crystal	space group	theory	volume [Å³/atom]
Cs4PrAc3O8	R-3m	r²SCAN	22.4
Mn2FeO4	I41/amd	r2SCAN+U	11.1
Ag2AuSiTe4	I-42m	r2SCAN+rVV10	29.6
HfMg3N6Ti2	C2/m	r²SCAN	10.3
Br8Ce2Pu	C2/m	r2SCAN+rVV10	32.3
Ba2Se3Te	Immm	r2SCAN+rVV10	33.2
TmOs2Si2	I4/mmm	r²SCAN	16.4
scandium monogermanide (ScGe)	Cmcm	r²SCAN	19.1